F–Y pair (3-fold coordinated F) in 2-nm-thick HfO₂ on top of 1.4-nm-thick SiO₂ with a dipole potential step of +0.2 V | HSE06 trap levels in multiphonon rate equations with Poisson's equation | log₁₀ of the threshold voltage shift ΔV_th in mV: -0.720